Calculated properties

- C-type (bixbyite) In2O3(111) without adsorbates, S atom (bonded to H and C, and to In of the surface; donating an H bond to O) of intact adsorbed EtSH, coverage 0.56 per nm²: r2SCAN+rVV10 (remark: at best metastable, as a reacted form is lower) d(S–H) 1.36 Å, d(S–C) 1.83 Å, distance from adsorbate S to the bonded surface In atom 2.81 Å, H···O distance of the donated hydrogen bond 2.18 Å, Δz above the uppermost heavy atom of the adsorbate-free surface 1.4 Å